Calculated properties

| crystal | space group | system | functional | remark | result |
|---|---|---|---|---|---|
| ordered In$_{0.125}$Al$_{0.875}$N | No. 8 | Be on the In site (BeIn), an ordered alloy | r²SCAN | - | number of unpaired electrons in the 0 charge state 1; number of unpaired electrons in the -1 charge state 0.0 |
| reaction Ir(EtCp)(cod)* → Ir(cyclo[C(CHCH3)CHCHCHCH])(cod)* + H* on Ir(111) precovered with 7.4 O per nm² | - | 1.61 nm² cell, cod: 1,5-cyclooctadiene | rev-vdW-DF2 | this method missed its lab check on clean surfaces' barriers; includes a transfer of charge that depends on the cell, and is probably overstated | E$_a$ from the adsorbed reactant 1.29 eV |
| gas-phase dissociation W(CO)4(SMe2) → W(CO)3(SMe2) + CO | - | - | r²SCAN-D4//ωB97X-D3(BJ) | not checked against measurements | 0 K bond dissociation energy 2.17 eV |
| V_O with added S near the a-Al$_2$O$_3$/a-InGaZnO$_4$ interface | - | 0.4 Å into the amorphous Al2O3 from interface 2 | r²SCAN | one site in one model; includes a wider rearrangement of the stack; an unsure charge correction; a lower structure may be missing; not checked against measurements | binding energy E$_b$ referenced to an isolated S atom, positive for a bound state, with the defect charge unchanged at +2 2.84 eV; detachment energy of sulfur as a free atom when the Fermi level lies at the valence band edge of amorphous InGaZnO$_4$ 2.84 eV; energy gain on capture of a free S atom (positive if bound), Fermi level at the centre of the a-InGaZnO$_4$ gap 2.84 eV; binding energy of S relative to a free S atom (positive if bound), Fermi level at the CBM of amorphous InGaZnO$_4$ 2.84 eV |
| amorphous In-Ga-Zn oxide (In:Ga:Zn = 5:1:3) | - | O atom (bonded to 3 In and 1 Zn at 1.94 to 2.31 Å), defect-free, quenched sample 4 | r²SCAN with semicore states | such values missed their lab check; a learned potential made the glass | ¹⁷O C_Q 2.70 MHz |
| clean TiN(100) | - | (2,4-dimethylpentadienyl)(ethylcyclopentadienyl)ruthenium adsorbed on a full inhibitor layer of acetylacetone (enol) (bound by Hacac → C5H7O2* + ½ H2; 3.4 per nm²), 1.78 nm² cell | r²SCAN+rVV10 | not checked against measurements; its electronic state is in doubt | adsorption energy of the intact molecule, negative when bound -0.61 eV |
| the reaction CH3C(O)CHCCH* → CH3CCHCCH* + O* on Mo(321) | - | - | RPBE//rev-vdW-DF2 | - | E$_a$ from the adsorbed reactant 1.04 eV |
| cyclo[CH(SiCl$_3$)CHCHCHCH] adsorbed on the Si-terminated (112) surface of tetragonal MoSi$_2$ | - | - | detailed balance with unit sticking on rev-vdW-DF2 | this method missed its lab check on binding energies | desorption rate constant at 200 °C, log10(k/s⁻¹) -0.5; desorption rate constant at 300 °C, log10(k/s⁻¹) 2.9; desorption rate constant at 400 °C, log10(k/s⁻¹) 5.3 |
| Gd in place of Hf paired with a vacancy of O at the 180° domain wall on (010) in polar orthorhombic (Pca21) HfO2 | - | with the tetragonal pattern reversed and the polar layers in register, which is locally Pbca, charge +1, defect at (0, 0, 0) and (0.25, -0.25, -0.25) of the non-polar parent's cell, 3-fold O site, one defect per 53 Å² of wall | r²SCAN+rVV10 | the defect changes its form as the wall passes | minimum bond length at Gd in the minimum-energy configuration at the domain wall 2.26 Å; Gd Bader charge at the energetically favored wall site 2.23 e; shortest Gd bond length in the preferred domain 2.27 Å; Bader partial charge of the gadolinium atom in its preferred domain 2.23 e |
| gas-phase ligand-exchange reaction TiBr$_4$ + Al(C$_2$H$_5$)$_3$ → Ti(C$_2$H$_5$)Br$_3$ + Al(C$_2$H$_5$)$_2$Br | - | - | ωB97M-V//ωB97X-D3(BJ) | not checked against measurements | heat of reaction ΔH at 298 K -39.7 kJ mol⁻¹; Gibbs free energy of the products relative to the reactants at 100 °C and 1 bar -49.0 kJ mol⁻¹; Gibbs free energy of the products relative to the reactants at 200 °C and 1 bar -51.9 kJ mol⁻¹; Gibbs free energy of the products relative to the reactants at 300 °C and 1 bar -54.9 kJ mol⁻¹; Gibbs free energy of the products relative to the reactants at 400 °C and 1 bar -58.0 kJ mol⁻¹ |
| F-doped amorphous Ga-Zn-O (one F_O, Ga:Zn = 1:5) | - | charge +1, as a fluoride ion, with F bonded to Ga at 1.86 Å, Zn at 2.08 Å | r²SCAN | a learned potential made the glass | highest harmonic vibrational frequency of the defect atoms (host fixed) 466 1/cm; Bader effective charge of that F -0.79 e |
| free pair of neutral zirconium and palladium atoms | - | lowest electronic state found, relative to the separate atoms | scalar-relativistic MP2 | not checked against measurements | interaction energy at a separation of 0.9 Å 316.2 eV; interaction energy at a separation of 1 Å 189.5 eV; interaction energy at a separation of 1.1 Å 115.0 eV; interaction energy at a separation of 1.2 Å 70.23 eV; interaction energy at a separation of 1.3 Å 42.66 eV; interaction energy at a separation of 1.4 Å 24.78 eV |
| hydroxylated m-ZrO$_2$($\bar{1}$11) surface (4.5 bridging OH/nm²) | - | reaction O-H* + Zr(NMe2)4 → O-Zr(NMe2)3* + HNMe2 (Zr(NMe2)4 = tetrakis(dimethylamido)zirconium) at a full inhibitor layer of acetic acid (bound by AcOH + OH* → C2H3O2* + H2O; 4.5 per nm²), less one molecule per cell,, 1.33 nm² cell, gas at 10 Pa | transition-state theory on ωB97M-V//r²SCAN+rVV10 | not checked against measurements; an unconfirmed saddle; with estimated vibrations | activation energy of the reaction from the adsorbed state, from the local Arrhenius slope at 250 °C 0.07 eV; base-10 logarithm of the unimolecular rate constant from the adsorbed state in s⁻¹ at 250 °C 12.4; log10(k_−1/s⁻¹) for the reverse step at 250 °C 8.8; log10 of the probability of reaction per gas-surface collision at 250 °C 0.0 |
| SiMe4 adsorbed on β-Si3N4(0001) with 6.0 OH and 6.0 NH per nm² | - | coverage 0.67 per nm², intact | HSE06-D3//r²SCAN+rVV10 | not checked against measurements; the surface is metastable, as it has a lower form | ΔE$_{ads}$ (negative means binding) -0.43 eV |
| gas-phase dissociation SiEt2 → SiEt + C2H5 | - | - | CCSD(T)//ωB97X-D3(BJ) | not checked against measurements | 0 K bond dissociation energy 2.99 eV |
| non-crystalline InGaZnO$_4$ formed by cooling at 270 kelvin per picosecond | - | Zn atom (neighbours O at 1.93, 1.93, 1.96 and 2.12 Å; nearest metal In at 2.86 Å), defect-free, quenched sample 6 | LAK ΔSCF on r²SCAN geometries | not checked against measurements; a learned potential made the glass | ΔE$_B$(Zn 2p) with respect to the pristine-film Zn average -0.23 eV |
| aniline adsorbed on 4H-SiC(0001), with one OH on each top Si atom | - | coverage 1.02 per nm², intact | r²SCAN+rVV10 | an idealized termination | adsorption-induced deformation energy of the surface 0.17 eV; adsorbate deformation energy 0.04 eV; interaction term of the adsorption energy, with adsorbate and surface in their deformed geometries -0.85 eV; adsorption energy contribution from nonlocal vdW correlation -0.37 eV |
| a 4-atom Al cluster on monolayer WS2 | - | lowest form found, unreacted with the surface | HSE06+D3(BJ)//r²SCAN+rVV10 | the same calculation in r2SCAN+rVV10 missed its lab check | cohesive energy per atom of the adsorbed cluster, including its bonding to the surface, vs. free atoms (positive = bound) 2.12 eV; fragmentation energy, N → 2 + 2 atoms, both fragments adsorbed 2.11 eV |
| reaction P(O)H(g) + e⁻ → PO⁺(g) + H(g) + 2e⁻ | - | - | ωB97M-V//ωB97X-D3(BJ) | not checked against measurements | 0 K thermochemical threshold energy 11.11 eV |
| amorphous HfO2 with 6.7 OH per nm² | - | reaction O-H* + HfCl4 → O-HfCl3* + HCl at a full inhibitor layer of bis(dimethylamino)dimethylsilane (bound by SiMe2(NMe2)2 + H* → SiC4H12N* + C2H7N; 1.7 per nm²), less one molecule per cell,, 1.19 nm² cell, gas at 10 Pa | transition-state theory on optB88-vdW//r²SCAN+rVV10 | not checked against measurements; from a constrained structure, not a true saddle; one patch of a glass that a learned potential made; the true top may be higher; with estimated vibrations | activation energy of the reaction from the adsorbed state, from the local Arrhenius slope at 250 °C 0.76 eV; base-10 logarithm of the unimolecular rate constant from the adsorbed state in s⁻¹ at 250 °C 5.8; log10 of the probability of reaction per gas-surface collision at 250 °C 0.0 |
| aqueous-phase hydrolysis of the Ge-Si linkage by water in the GeH(GeH$_3$)$_2$-SiH$_3$ cluster representing SiGe | - | 3 further explicit waters, in pure water, direct path with no adduct | PBE0-D3(BJ)/SMD//B3LYP-D4 | this method missed its lab check; the change with temperature is unreliable; ωB97M-V's barriers for Ge and SiGe are far above those from measured etch rates | log10 k (Eyring, per bond, k in s⁻¹, 80 °C, pure water) -18.4; log10 k (Eyring, per bond, k in s⁻¹, 160 °C, pure water) -13.9 |
| shorted MIM capacitor with a wurtzite Al$_{0.67}$Sc$_{0.33}$N(0001) dielectric and Au(111) electrodes | - | 8 cation planes thick, ordered alloy with zigzag chains of the rarer cation, fcc Au strained to fit the film, abrupt single-domain model, planes counted from the interface that the polarization points away from | r²SCAN+rVV10 | not checked against measurements; an electrode reconstructed | mean Bader charge per cation in cation plane 1 2.24 e; mean Bader charge per cation in cation plane 2 2.24 e; mean Bader charge per cation in cation plane 3 2.24 e; mean Bader charge per cation in cation plane 4 2.24 e; mean Bader charge per cation in cation plane 5 2.24 e; mean Bader charge per cation in cation plane 6 2.24 e |
| Ta(CH$_3$)$_3$(NH$_2$)Cl$_2$ adsorbed on the N-terminated (10$\bar{1}$1) surface of ε-TaN | - | - | RPBE//rev-vdW-DF2 | the same calculation in rev-vdW-DF2 missed its lab check; a bond is so stretched that an adsorbate may be little more than its pieces; a pose with a barely broken bond is lower; some starts fell apart, so it may be short-lived | energy of formation from Ta(s), CH$_4$(g), HCl(g), NH$_3$(g) and H$_2$(g) 0.56 eV |
| iPrOH adsorbed on bare W(110) | - | coverage 0.88 per nm², intact | r²SCAN+rVV10 | - | adsorption-induced deformation energy of the surface 0.11 eV; adsorbate deformation energy 0.07 eV; interaction term of the adsorption energy, with adsorbate and surface in their deformed geometries -1.40 eV; adsorption energy contribution from nonlocal vdW correlation -0.35 eV |
| bulk solid SbCl$_5$ | - | molecular crystal, space group C2221 | r²SCAN+rVV10//rev-vdW-DF2 | the same calculation in rev-vdW-DF2 missed its lab check on differences between like compounds | E$_{sub}$ (no ZPE or thermal corrections) 61.1 kJ mol⁻¹; molar sublimation enthalpy Δ_subH_m(298 K) 56.2 kJ mol⁻¹ |
| gas-phase dissociative ionization e⁻ + SH(OEt) → S(OEt)⁺ + H + 2 e⁻ | - | - | B2GP-PLYP-D3(BJ)//ωB97X-D3(BJ) | not checked against measurements | 0 K thermochemical threshold energy 11.71 eV |
| polar orthorhombic (Pca21) HfO2 with Er on 6.25% of the cation sites and compensating vacancies on 1.56% of the O sites | - | (001) film at +2% biaxial strain, one quasi-random Hf30Er2O63 cell | r²SCAN | not checked against measurements | average clamped static dielectric constant 24.4; ε$_{zz}$^S (static, z along the film normal) 25.3; ε$_∞$ (mean) 4.63; static dielectric constant along the long a axis at fixed strain 20.3; static dielectric constant along b at fixed strain 27.5; static relative permittivity ε$_r$ along the polar c-axis at constant strain 25.3 |
| Al(CH$_2$CHCH$_2$)(CH$_3$)$_2$(a) → Al(CH$_2$CHCH$_2$)(CH$_3$)(a) + CH$_3$(a), CoAl(110), Al/Co termination | - | - | harmonic transition-state theory on optB88-vdW//rev-vdW-DF2 | the same calculation in rev-vdW-DF2 missed its lab check on barriers; a bond is so stretched that an adsorbate may be little more than its pieces; the path may not begin at the reactant's pose | log10 of the forward rate coefficient in s⁻¹ at 200 °C 7.4; log10 of the forward rate coefficient in s⁻¹ at 300 °C 8.2; log10 of the forward rate coefficient in s⁻¹ at 400 °C 8.7 |
| an O vacancy near the interface of amorphous HfO2 on amorphous In3GaZn2O8 | - | 2.0 Å into the amorphous HfO2 from interface 1, at a site bonded to 2 Hf + 1 Zn, Fermi level at the VBM of amorphous In3GaZn2O8, against O2 molecules | HSE06 | one site in one model; the carrier is trapped on other atoms nearby; not converged with the cell's size; not checked against measurements | defect formation energy in charge state +1 2.43 eV |
| gas-phase ligand-exchange reaction VCl$_4$ + Al(CH$_3$)$_3$ → V(CH$_3$)Cl$_3$ + Al(CH$_3$)$_2$Cl | - | - | r²SCAN-D4//ωB97X-D3(BJ) | not checked against measurements | heat of reaction ΔH at 298 K -40.1 kJ mol⁻¹ |
| alpha-quartz O$_2$Si | No. 154 | F–C complex (FO–CSi), in its lowest form at each charge | HSE06 | not checked against measurements | relaxation volume in charge state +1 with the Fermi level at the valence band maximum -21.3 Å³; defect relaxation volume in charge state +1 at E$_F$ = E$_{CBM}$ -4.4 Å³; rate of change of the formation energy with equibiaxial tensile strain in (001), charge +1, Fermi level at the top of the valence band 88 meV/%; dE_f/dε for uniaxial stress ∥ [100] (ε > 0 in tension, q = +1, E$_F$ = E$_{VBM}$, min. over orientations) 15 meV/%; maximum strain derivative of the defect formation energy over orientations, uniaxial tension along [100], charge state +1, Fermi level at the VBM 88 meV/% |
| one Zr atom replacing one Si atom 1.4 Å under the Si-terminated (111) face of NiSi$_2$ | - | - | rev-vdW-DF2 | this method missed its lab check on pure metals; a host atom moved far off its site | Zr-for-Si substitution energy vs. solid zirconium and silicon 0.38 eV; segregation energy ΔE$_{seg}$ referenced to a like site 4.6 Å beneath the surface (negative values favour this site) 0.27 eV |